Sn2Ge2SSe3 [Pm], shear strain of +1.8% between the [010] and [001] directions by rev-vdW-DF2 → mean distance to the nearest neighbour 2.638 Å, shortest distance from Se to its first shell of neighbours 2.576 Å, longest distance from Se to its first shell of neighbours 2.803 Å